Computed values

Task: estimate the r2SCAN result for Ag2Au3Sn2 (C2/m, monoclinic).
Answer: absorption cross section per particle volume (C_abs/V) for a small sphere immersed in water, 400 to 700 nm 14 μm²/μm³ and absorption cross section per particle volume (C_abs/V) for a small sphere immersed in water, 700 to 1350 nm 3.1 μm²/μm³

Q: What does r2SCAN give for K2PtF8 (C2/m)?
A: The m_h* along c is 18 m0.